gas-phase reaction MoCpEt(CO)3 + NH3 → MoCp(NH2)(CO)3 + C2H6
functional: PBE0-D3(BJ)
remark: not checked against measurements
reaction enthalpy at 298 K: -2.7 kJ/mol
reaction entropy at 298 K and 1 bar: 9 J/(mol K)

silanol-terminated SiO₂(101) in the α-cristobalite structure, αOH = 4.9 OH/nm² (single silanols only), reaction O-H* + O-Hf(NEtMe)3* → (O)2Hf(NEtMe)2* + HNEtMe (later ligand exchange; following O-H* + Hf(NEtMe)4 → O-Hf(NEtMe)3* + HNEtMe; the grafted Hf is bonded to one O and one OH of the surface), 1.63 nm² slab cell
functional: r2SCAN+rVV10
remark: this method missed its lab check on barriers
activation barrier (from an intermediate): 0.03 eV
reverse barrier (from the adsorbed products): 0.38 eV
overall barrier (largest rise from any state to a later one, desorption included): 0.34 eV

AsOCl₂ + Cl⁺ + 2e⁻ channel in the electron ionization of gas-phase AsOCl₃
functional: CCSD(T)//ωB97X-D3(BJ)
remark: not checked against measurements
thermochemical threshold energy at 0 K: 15.85 eV

polar Pca2₁ phase of ZrO₂ with 9.38 cat.% Pb and compensating vacancies on 4.69% of O sites, no applied stress, random alloy modelled by one Zr₂₉Pb₃O₆₁ SQS, single-domain, axis convention: 1 the longest axis, 3 parallel to P on the fluorite-referenced branch
functional: r2SCAN meta-GGA
remark: not checked against measurements
elastic constant C11: 276 GPa
elastic constant C22: 281 GPa
elastic constant C33: 303 GPa
elastic constant C23: 90 GPa
elastic constant C13: 79 GPa
elastic constant C12: 97 GPa

isolated Ru adatom at the A-type step (square microfacet) of Ru(0001), with every third edge site occupied by Ta
functional: DFT (PBEsol)
remark: the same calculation in r2SCAN+rVV10 missed its lab check on metal adatoms; the added element's arrangement is assumed
adsorption energy at the step's foot, from the free atom (negative if bound): -7.455 eV

the reaction AlHF2* → AlHF* + F* on Al-terminated RuAl(100)
functional: optB88-vdW//rev-vdW-DF2
remark: the same calculation in rev-vdW-DF2 missed its lab check
activation barrier from the adsorbed reactant: 0.91 eV
energy of the transition state relative to the gas-phase reactant: -1.57 eV

wurtzite AlN (space group P63mc), P on Al's site, charge -1, spin 1/2, about Cs symmetry
functional: r2SCAN on HSE06 geometries
remark: this charge is never the stable one
net spin on all the Al atoms: 0.14 electrons
net spin on all the N atoms: 0.37 electrons
net spin on all the P atoms: 0.49 electrons

Cu (space group Fm3̄m), sheared along [112̄] on (111), cell otherwise free to relax
functional: r2SCAN meta-GGA
remark: this method missed its lab check
ideal shear strength (first peak of the true stress): 2.35 GPa
ratio of the ideal strength to the shear modulus: 0.062

antipolar orthorhombic ZrO₂ (Pbca) with 3.12 cat.% Al, 3.12 cat.% Gd and charge-compensating oxygen vacancies (1.56% of O sites), zero external stress, random alloy modelled by one Zr₃₀AlGdO₆₃ SQS
functional: r2SCAN+rVV10
mean Bader charge of Al: 2.59 e
mean Bader charge of Zr: 2.69 e
mean Bader charge of Gd: 2.21 e
mean Bader charge of O: -1.35 e

the gas-phase dissociation MgMe(NH2) → Mg(NH2) + CH3
functional: CCSD(T)//ωB97X-D3(BJ)
remark: not checked against measurements
bond dissociation energy at 0 K: 2.75 eV

GaInO₄Zn (space group P2/m), Os replacing Ga, ordered Ga/Zn rows, net charge +3, S = 1 spin state, roughly Cs-symmetric
functional: PBEsol on HSE06 geometries
net spin on all the Ga atoms: 0.01 electrons
net spin on all the In atoms: 0.02 electrons
net spin on all the O atoms: 0.87 electrons
net spin on all the Os atoms: 1.08 electrons
net spin on all the Zn atoms: 0.02 electrons

isolated neutral He–Cr atom pair, lowest-energy state found, zero impact parameter, as a function of c.m. collision energy
functional: scalar-relativistic MP2
remark: not checked against measurements
distance of closest approach (at 1 eV): 1.654 Å
distance of closest approach (at 3 eV): 1.344 Å
distance of closest approach (at 10 eV): 1.058 Å
distance of closest approach (at 30 eV): 0.804 Å
distance of closest approach (at 100 eV): 0.543 Å
distance of closest approach (at 300 eV): 0.366 Å